First-principles data

formula; symmetry; system; functional; remark; result
hexagonal hafnium; #194; vacancy-assisted K migration, on the Hf sublattice, in a pair with one Hf vacancy; r2SCAN; not checked against measurements; "migration barrier (in all three dimensions) 1.37 eV; top of the highest hop in which the guest moves (above the lowest guest-vacancy pair) 1.37 eV; solute-vacancy binding energy (positive if they attract) 0.73 eV"
hexagonal titanium; #194; vacancy-assisted Be migration, on the Ti sublattice, in a pair with one Ti vacancy; optB86b-vdW on r2SCAN geometries; not checked against measurements; "migration barrier (within the (001) plane) 0.94 eV; upper bound on the migration barrier (in all three dimensions) 1.10 eV; top of the highest hop in which the guest moves (above the lowest guest-vacancy pair) 0.94 eV; solute-vacancy binding energy (positive if they attract) 0.01 eV"
Si vacancy on the Si-terminated (112) surface of C11b MoSi₂; -; surface reconstructed within the as-cleaved cell, lowest-energy structure found; RPBE; "the same calculation in r2SCAN missed its lab check on pure metals' adatoms; may depend on the cell's size; this form of the face wouldn't be stable in equilibrium"; "migration barrier (along [11-1]) 0.94 eV; migration barrier (across [11-1]) 0.20 eV"
α-beryllia; -; vacancy-assisted diffusion of substitutional Cl on O sites, path: the lowest for long-range travel within one plane, charge +1; HSE06; not checked against measurements; migration barrier 5.12 eV
MoN; Pnma; Fe migration by the vacancy mechanism, on Mo's site, paired with a vacancy of Mo, axes b < c < a; RPBE on r2SCAN geometries; "not checked against measurements; the perfect host can distort, which makes this less sure; activation energies built on it missed their lab check"; "migration barrier (along [010]) 2.17 eV; upper bound on the migration barrier (within the (100) plane) 2.60 eV; upper bound on the migration barrier (in all three dimensions) 2.92 eV; top of the highest hop in which the guest moves (above the lowest guest-vacancy pair) 1.14 eV"
cubic ruthenium monosilicide; #221; vacancy-assisted Na migration, on the Ru sublattice, in a pair with one Ru vacancy; optB86b-vdW on r2SCAN geometries; "not checked against measurements; an upper bound; sensitive to the numerical settings; activation energies built on it missed their lab check"; "migration barrier (in all three dimensions) 3.49 eV; top of the highest hop in which the guest moves (above the lowest guest-vacancy pair) 1.31 eV"
diffusion of the pair of substitutional Cl and a vacancy on Ru sites along the Σ5 (210)[001] symmetric tilt grain boundary in CsCl-type RuAl; -; -; r2SCAN; not checked against measurements; migration barrier (along [1-20]) 4.32 eV
hexagonal tantalum disilicide; #180; vacancy-assisted Cr migration, on the Ta sublattice, in a pair with one Ta vacancy; PBEsol on r2SCAN geometries; "not checked against measurements; an upper bound; a lower path may be missing; activation energies built on it missed their lab check"; "migration barrier (along [010]) 5.99 eV; upper bound on the migration barrier (in all three dimensions) 5.99 eV; top of the highest hop in which the guest moves (above the lowest guest-vacancy pair) 5.99 eV"
diffusion of the pair of substitutional Ge and a vacancy on Al sites along the Σ3 (112)[1-10] symmetric tilt grain boundary in L12 Al3Sc; -; -; r2SCAN; not checked against measurements; "migration barrier (along [1-10]) 1.35 eV; migration barrier (along [11-1]) 1.49 eV; migration barrier in the easiest direction minus the bulk's 0.13 eV; migration barrier in the easiest direction minus the bulk's, plus the segregation energy -0.77 eV"
hexagonal tantalum mononitride; #187; vacancy-assisted Sc migration, on the Ta sublattice, in a pair with one Ta vacancy; r2SCAN; "not checked against measurements; activation energies built on it missed their lab check"; "migration barrier (within the (001) plane) 3.94 eV; upper bound on the migration barrier (in all three dimensions) 4.33 eV; top of the highest hop in which the guest moves (above the lowest guest-vacancy pair) 2.08 eV"
cubic hafnium monocarbide; #225; vacancy-assisted Ge migration, on the C sublattice, in a pair with one C vacancy; PBEsol on r2SCAN geometries; "not checked against measurements; activation energies built on it missed their lab check"; "migration barrier (in all three dimensions) 3.46 eV; top of the highest hop in which the guest moves (above the lowest guest-vacancy pair) 3.42 eV"
cubic copper; #225; vacancy-assisted K migration, on the Cu sublattice, in a pair with one Cu vacancy; PBEsol on r2SCAN geometries; not checked against measurements; "migration barrier (in all three dimensions) 1.23 eV; top of the highest hop in which the guest moves (above the lowest guest-vacancy pair) 1.23 eV; solute-vacancy binding energy (positive if they attract) 1.12 eV"
V2N; P-31m; In migration by the vacancy mechanism, on V's site, paired with a vacancy of V; r2SCAN; "not checked against measurements; activation energies built on it missed their lab check"; "migration barrier (along [001]) 3.04 eV; upper bound on the migration barrier (in all three dimensions) 3.07 eV; top of the highest hop in which the guest moves (above the lowest guest-vacancy pair) 3.01 eV"
tetragonal Ti₂CN; #141; vacancy-assisted Nb migration, atomically ordered alloy, impurity substituting for titanium and paired with a vacant titanium site; RPBE on r2SCAN geometries; "not checked against measurements; activation energies built on it missed their lab check"; "migration barrier (along [100]) 4.49 eV; upper bound on the migration barrier (in all three dimensions) 5.06 eV; top of the highest hop in which the guest moves (above the lowest guest-vacancy pair) 4.49 eV"
cubic niobium(IV) carbide; #225; vacancy-assisted Rh migration, on the C sublattice, in a pair with one C vacancy; optB86b-vdW on r2SCAN geometries; "not checked against measurements; activation energies built on it missed their lab check"; "migration barrier (in all three dimensions) 2.74 eV; top of the highest hop in which the guest moves (above the lowest guest-vacancy pair) 1.93 eV"
CoSi2; Fm-3m; La migration by the vacancy mechanism, on Si's site, paired with a vacancy of Si; r2SCAN; "not checked against measurements; a structure wasn't relaxed in its final electronic state; an upper bound; activation energies built on it missed their lab check"; migration barrier (in all three dimensions) 3.96 eV
NiSi2; Fm-3m; Ta migration by the interstitial mechanism; optB86b-vdW on r2SCAN geometries; "not checked against measurements; a lower path may be missing"; "migration barrier (in all three dimensions) 4.83 eV; solution energy at the highest saddle (against bulk Ta) 5.25 eV"
cubic titanium monocarbide; #225; vacancy-assisted Os migration, on the Ti sublattice, in a pair with one Ti vacancy; RPBE on r2SCAN geometries; "not checked against measurements; a lower path may be missing; activation energies built on it missed their lab check"; "migration barrier (in all three dimensions) 5.83 eV; top of the highest hop in which the guest moves (above the lowest guest-vacancy pair) 5.83 eV"
zinc-blende GaP; F-43m; As migration by the vacancy mechanism, path: the lowest for long-range travel, on P's site, paired with a vacancy of P, charge -1; HSE06; not checked against measurements; migration barrier 2.59 eV
cubic molybdenum; #229; vacancy-assisted Sb migration, on the Mo sublattice, in a pair with one Mo vacancy; optB86b-vdW on r2SCAN geometries; not checked against measurements; "migration barrier (in all three dimensions) 1.68 eV; top of the highest hop in which the guest moves (above the lowest guest-vacancy pair) 0.53 eV; solute-vacancy binding energy (positive if they attract) 0.63 eV"
cubic zirconium monocarbide; #225; vacancy-assisted Cr migration, on the Zr sublattice, in a pair with one Zr vacancy; PBEsol on r2SCAN geometries; "not checked against measurements; a lower path may be missing; activation energies built on it missed their lab check"; "migration barrier (in all three dimensions) 5.75 eV; top of the highest hop in which the guest moves (above the lowest guest-vacancy pair) 5.55 eV"
hexagonal hafnium diboride; #191; vacancy-assisted Pt migration, on the Hf sublattice, in a pair with one Hf vacancy; r2SCAN; "not checked against measurements; an upper bound; activation energies built on it missed their lab check"; "migration barrier (within the (001) plane) 4.85 eV; upper bound on the migration barrier (in all three dimensions) 8.56 eV; top of the highest hop in which the guest moves (above the lowest guest-vacancy pair) 1.04 eV"
hexagonal niobium disilicide; #180; vacancy-assisted Cd migration, on the Si sublattice, in a pair with one Si vacancy; RPBE on r2SCAN geometries; "not checked against measurements; activation energies built on it missed their lab check"; "migration barrier (along [001]) 0.91 eV; upper bound on the migration barrier (in all three dimensions) 1.00 eV; top of the highest hop in which the guest moves (above the lowest guest-vacancy pair) 0.46 eV"
Nb4N3; I4/mmm; Cr migration by the interstitial mechanism; RPBE on r2SCAN geometries; not checked against measurements; "migration barrier (in all three dimensions) 2.37 eV; solution energy at the highest saddle (against bulk Cr) 7.25 eV"
orthorhombic iridium monosilicide; #62; vacancy-assisted In migration, substitutional on the Si site, paired with a Si vacancy, b < a < c setting; RPBE on r2SCAN geometries; "not checked against measurements; an upper bound; activation energies built on it missed their lab check"; "migration barrier (along [010]) 1.39 eV; upper bound on the migration barrier (within the (001) plane) 2.23 eV; upper bound on the migration barrier (in all three dimensions) 2.41 eV; top of the highest hop in which the guest moves (above the lowest guest-vacancy pair) 0.58 eV"
diffusion of the pair of substitutional W and a vacancy on Rh sites along the Σ3 (111)[1-10] symmetric tilt grain boundary in CsCl-type RhAl; -; -; PBEsol; "not checked against measurements; a path might leave an antisite behind"; "migration barrier (along [1-10]) 2.66 eV; migration barrier (along [11-2]) 2.66 eV; migration barrier in the easiest direction minus the bulk's -1.08 eV; migration barrier in the easiest direction minus the bulk's, plus the segregation energy -1.95 eV"
hexagonal Ta₅N₆; #193; Feᵢ migration; r2SCAN; "not checked against measurements; the ideal crystal is unstable in this method; a lower path may be missing; may be a little too low, as the path may rely on the cell's periodic images"; "migration barrier (within the (001) plane) 3.78 eV; upper bound on the migration barrier (in all three dimensions) 6.89 eV; solution energy at the highest saddle (against bulk Fe) 6.10 eV"
diffusion of the interstitial N along the Σ5 (310)[001] symmetric tilt grain boundary in θ-CuAl2; -; -; RPBE; not checked against measurements; "migration barrier (along [001]) 1.13 eV; migration barrier (along [1-30]) 2.24 eV; migration barrier in the easiest direction minus the bulk's -0.37 eV; migration barrier in the easiest direction minus the bulk's, plus the segregation energy -0.51 eV"
hexagonal zirconium diboride; #191; Taᵢ migration; RPBE on r2SCAN geometries; not checked against measurements; "migration barrier (within the (001) plane) 1.64 eV; upper bound on the migration barrier (in all three dimensions) 2.30 eV"
orthorhombic zirconium disilicide; #63; vacancy-assisted Al migration, replacing Si, paired with a vacancy on the Si sublattice, axis lengths c < a < b; PBEsol on r2SCAN geometries; "not checked against measurements; activation energies built on it missed their lab check"; "migration barrier (along [001]) 1.16 eV; upper bound on the migration barrier (within the (010) plane) 1.17 eV; upper bound on the migration barrier (in all three dimensions) 2.01 eV; top of the highest hop in which the guest moves (above the lowest guest-vacancy pair) 0.85 eV"
trigonal Ni₂Al₃; #164; vacancy-assisted Zn migration, on the Ni sublattice, in a pair with one Ni vacancy; PBEsol on r2SCAN geometries; "not checked against measurements; an upper bound; activation energies built on it missed their lab check"; "migration barrier (within the (001) plane) 2.84 eV; upper bound on the migration barrier (in all three dimensions) 2.88 eV; top of the highest hop in which the guest moves (above the lowest guest-vacancy pair) 1.51 eV"
cubic tungsten; #223; vacancy-assisted Y migration, on the W sublattice, in a pair with one W vacancy; optB86b-vdW on r2SCAN geometries; not checked against measurements; "migration barrier (along [010]) 4.08 eV; upper bound on the migration barrier (in all three dimensions) 4.67 eV; top of the highest hop in which the guest moves (above the lowest guest-vacancy pair) 4.08 eV; solute-vacancy binding energy (positive if they attract) 1.99 eV"